Calculated properties

1. monoclinic HfTaNb7 [Cm, no. 8]: r2SCAN+D3(BJ) DOS within ~0.4 eV of E_F 1.314 states/eV per atom, enthalpy of mixing ΔH_mix from the C2/m end members Ta2Nb7 and Hf2Nb7 6.613 meV/atom
2. orthorhombic Ca2IrRhN2 [Pmmm, no. 47]: TM DOS within ~0.4 eV of E_F 0.415 states/eV per atom
3. tetragonal ScAuAg [P4/mmm, no. 123]: LDA (VWN) DOS within ~0.4 eV of E_F 0.391 states/eV per atom
4. Sc9Hf2Zr [Immm]: GGA-PBEsol DOS within ~0.4 eV of E_F 1.476 states/eV per atom, shear modulus (VRH average) 32.17 GPa, Young's modulus E in the Hill approximation 83.07 GPa, Γ-point frequency of the computational cell's topmost phonon branch 208.1 cm⁻¹, enthalpy of mixing ΔH_mix from the I4/mmm end members Sc3Zr and Sc3Hf 0.064 meV/atom, Poisson's ratio (Hill) 0.291
5. orthorhombic Pb2NiN2 [Fmmm, no. 69]: optB88-vdW DOS within ~0.4 eV of E_F 0.672 states/eV per atom, max. atomic spin moment m_s 0.413 μ_B
6. trigonal HfPt4Se9Te [P3m1, no. 156], under biaxial strain of +2.4% in the (0001) plane, other dimensions fixed: DFT-LDA DOS within ~0.4 eV of E_F 0.290 states/eV per atom
7. rhombohedral ZrSn3Se8 [R-3m, no. 166]: rev-vdW-DF2 DOS within ~0.4 eV of E_F 0.369 states/eV per atom
8. tetragonal Sc6CuAuIn4 [I4/mmm, no. 139], +3% (001) biaxial strain: r2SCAN+D3(BJ)-ATM DOS within ~0.4 eV of E_F 0.690 states/eV per atom, energy relative to the unstrained structure 6.330 meV/atom, average in-plane normal stress (+ tensile, − compressive) 1.708 GPa
9. hexagonal HfZrTiN3 [P-6m2, no. 187]: rev-vdW-DF2 DOS within ~0.4 eV of E_F 0.290 states/eV per atom
10. cubic SrPt4Ag [F-43m, no. 216]: GGA-PBEsol DOS within ~0.4 eV of E_F 0.563 states/eV per atom, shear modulus (VRH average) 65.06 GPa, Young's modulus E in the Hill approximation 172.2 GPa, single-crystal elastic constant C11 231.9 GPa, single-crystal elastic constant C12 127.3 GPa, single-crystal elastic constant C44 75.29 GPa
11. Mg2LaYSc2Pt4 [C222]: r²SCAN DOS within ~0.4 eV of E_F 0.665 states/eV per atom, Γ-point frequency of the computational cell's topmost phonon branch 342.8 cm⁻¹, enthalpy of mixing ΔH_mix from the I-4m2 end members MgLaScPt2 and MgYScPt2 0.097 meV/atom
12. monoclinic Co4CuAgAl4 [Pm, no. 6]: HSE (remark: doubtful: the cell isn't fully relaxed) DOS within ~0.4 eV of E_F 0.276 states/eV per atom, spin polarization near the Fermi level -10.22 %, max. atomic spin moment m_s 1.944 μ_B, enthalpy of mixing ΔH_mix from the R3m end members Co2AgAl2 and Co2CuAl2 34.64 meV/atom
13. monoclinic Sr2SnSiGe [Pm, no. 6]: optB88-vdW DOS within ~0.4 eV of E_F 0.376 states/eV per atom, Γ-point frequency of the computational cell's topmost phonon branch 320.6 cm⁻¹
14. monoclinic Mg6Hf2ZrIn3 [C2/m, no. 12], 4 GPa: HSE DOS within ~0.4 eV of E_F 0.343 states/eV per atom
15. cubic Mo3Ni [Pm-3n, no. 223]: OFR2 DOS within ~0.4 eV of E_F 1.074 states/eV per atom
16. KRbF4 [Cmmm]: HSE (remark: doubtful: the average over energy may be far from the value at the Fermi level itself, and can even change the other way) DOS within ~0.4 eV of E_F 0.831 states/eV per atom
17. AgInAl3 [I4mm]: r²SCAN (remark: doubtful) DOS within ~0.4 eV of E_F 0.261 states/eV per atom
18. rhombohedral SnGe2C [R3m, no. 160]: HSE DOS within ~0.4 eV of E_F 0.031 states/eV per atom
19. orthorhombic HfTi3Ge2 [Fmm2, no. 42]: HSE DOS within ~0.4 eV of E_F 0.382 states/eV per atom, Γ-point frequency of the computational cell's topmost phonon branch 324.4 cm⁻¹, enthalpy of mixing ΔH_mix from the I4/mcm end members Hf2Ge and Ti2Ge 27.15 meV/atom
20. cubic VCr3Ru4 [Im-3m, no. 229]: GGA-PBEsol DOS within ~0.4 eV of E_F 1.320 states/eV per atom, spin polarization near the Fermi level 54.32 %, shear modulus (VRH average) 79.72 GPa, Young's modulus E in the Hill approximation 217.1 GPa, Γ-point frequency of the computational cell's topmost phonon branch 263.2 cm⁻¹, max. atomic spin moment m_s 1.853 μ_B
21. orthorhombic TiZn [Pmma, no. 51], same cell size and shape as TiAl: optB88-vdW DOS within ~0.4 eV of E_F 1.056 states/eV per atom
22. tetragonal CoAl2 [P4/mmm, no. 123]: r²SCAN DOS within ~0.4 eV of E_F 0.393 states/eV per atom, Γ-point frequency of the computational cell's topmost phonon branch 417.5 cm⁻¹
23. orthorhombic Ru2B [Pnnm, no. 58]: r²SCAN DOS within ~0.4 eV of E_F 0.867 states/eV per atom, Γ-point frequency of the computational cell's topmost phonon branch 660.5 cm⁻¹
24. cubic Pt4Al3Ga [Im-3m, no. 229]: vdW-DF3-opt2 DOS within ~0.4 eV of E_F 0.360 states/eV per atom, Γ-point frequency of the computational cell's topmost phonon branch 268.6 cm⁻¹